When a N vacancy defect adjacent to Y substituting for Al in wurtzite AlN (space group P6_3mc) (charge +2, spin 1/2, about Cs symmetry, nucleus: Al with 3 N at 1.82 to 1.85 Å, with the most spin, mean of 2 alike) is calculated with PBEsol on HSE06 geometries, the ²⁷Al CQ is 21.6 MHz and the Voronoi spin population of the atom is 0.219 electrons.

We ran PBEsol on HSE06 geometries on Hf substituting for Al adjacent to Hf substituting for Al in theta-Al2O3 (space group C2/m) (charge +1, spin 1/2, on the Al site with 6 O at a mean 1.93 Å and the Al site with 6 O at a mean 1.93 Å, about Cs symmetry, nucleus: Al with 6 O at 1.84 to 2.01 Å, 3.01 Å from the atom with the most spin, mean of 2 alike) and found that its ²⁷Al CQ is -1.70 MHz and its Voronoi spin population of the atom is 0.003 electrons.